Simulation summary

| crystal | theory | remark | dissociation energy at 0 K [eV] |
|---|---|---|---|
| loss of F⁻ from gaseous CrF⁻ leaving a neutral Cr atom | ωB97M-V//ωB97X-D3(BJ) | not checked against measurements | 2.55 |
| the gas-phase dissociation MoCl2(OH)⁺ → MoCl(OH)⁺ + Cl | ωB97M-V//ωB97X-D3(BJ) | not checked against measurements | 3.54 |
| the gas-phase dissociation MoHF2⁻ → MoF2 + H⁻ | ωB97M-V//ωB97X-D3(BJ) | not checked against measurements | 3.27 |
| gas-phase dissociation MoMeF4⁺ → MoMeF3⁺ + F | ωB97M-V//ωB97X-D3(BJ) | not checked against measurements; a ground state's spin is unsure | 3.47 |
| breakup of the free negative ion GeClI⁻ into GeI⁻ and Cl fragments | ωB97M-V//ωB97X-D3(BJ) | not checked against measurements | 4.17 |
| the gas-phase dissociation RhCp⁺ → Rh + Cp⁺ | ωB97M-V//ωB97X-D3(BJ) | not checked against measurements; a ground state's spin is unsure; an atom's spin-orbit lowering may be too small | 5.05 |
| gas-phase dissociation TiCl2(NMe2)⁺ → TiCl(NMe2)⁺ + Cl | ωB97M-V//ωB97X-D3(BJ) | not checked against measurements | 3.78 |
| gas-phase dissociation In(vinyl)3⁻ → In(vinyl)2 + C2H3⁻ | ωB97M-V//ωB97X-D3(BJ) | not checked against measurements | 2.94 |
| gas-phase dissociation SiMe3(CH2tBu)⁺ → SiMe2(CH2tBu) + CH3⁺ | ωB97M-V//ωB97X-D3(BJ) | not checked against measurements | 5.01 |
| anion dissociation (InH<sub>2</sub>I⁻ → InH<sub>2</sub> + I⁻, gas phase) | ωB97M-V//ωB97X-D3(BJ) | not checked against measurements | 1.27 |
| anion dissociation (ReO<sub>3</sub>(OH)⁻ → ReO<sub>2</sub>(OH) + O⁻, gas phase) | ωB97M-V//ωB97X-D3(BJ) | not checked against measurements | 5.87 |
| the gas-phase dissociation GeCl2(OMe)⁺ → GeCl(OMe) + Cl⁺ | ωB97M-V//ωB97X-D3(BJ) | not checked against measurements | 6.74 |
| gas-phase dissociation BF3(OMe2)⁺ (in loosely held pieces) → BF3⁺ + Me2O | ωB97M-V//ωB97X-D3(BJ) | not checked against measurements; unsure, as CCSD(T) disagrees | 5.64 |
| breakup of the free negative ion MoO(NH<sub>2</sub>)⁻ into Mo(NH<sub>2</sub>)⁻ and O fragments | ωB97M-V//ωB97X-D3(BJ) | not checked against measurements | 6.75 |
| gas-phase dissociation GeMe2(SiH3)⁻ → GeMe2⁻ + SiH3 | ωB97M-V//ωB97X-D3(BJ) | not checked against measurements | 3.05 |
| O loss from PdOBr⁺ to give PdBr⁺ in the gas phase | ωB97M-V//ωB97X-D3(BJ) | not checked against measurements; unsure, as CCSD(T) disagrees; a ground state's spin is unsure; spin-contaminated | 1.53 |